Task: estimate the r2SCAN+rVV10 result for the etch step (*Ge)2(*SiF)GeF → (*Ge)2GeF2 + *Si (F moving from its neighbour; once the site has reacted with 1 F2) on clean Si0.5Ge0.5(100) p(2×2) with asymmetric dimers (1.22 nm² slab model) (remark: one random arrangement of the alloy).
Answer: length of the new Ge-F bond in the product 1.83 Å